When substitutional C on an O site with added H near the amorphous HfO2/amorphous InGaZn4O7 interface (distance from interface 1 into the amorphous HfO2: 0.2 Å) is calculated with TASK (remark: one site in one model; shallow levels aren't counted; the passivant doesn't stay bonded at the defect; includes a wider rearrangement of the stack; its depth differs with its charge), the stable charge with the Fermi level at the VBM of amorphous InGaZn4O7 is 7 e and the stable charge with the Fermi level at the CBM of amorphous InGaZn4O7 is -1 e.